First-principles data

crystal  case  theory  remark  E_diss at 0 K [eV]
bond cleavage in gaseous CFI₂⁻ yielding CI₂⁻ and a neutral F atom  -  ωB97M-V//ωB97X-D3(BJ)  not checked against measurements  4.64
gas-phase dissociation InMe2(NMe2)⁺ → InMe(NMe2)⁺ + CH3  -  ωB97M-V//ωB97X-D3(BJ)  not checked against measurements  1.93
gas-phase dissociation AlPhCl2⁻ → AlPhCl⁻ + Cl  -  ωB97M-V//ωB97X-D3(BJ)  not checked against measurements  4.19
gas-phase dissociation Cu(acac)(PF3)⁺ → Cu(acac)⁺ + PF3  acac: acetylacetonato  ωB97M-V//ωB97X-D3(BJ)  not checked against measurements; the double hybrid and the other functionals disagree  1.18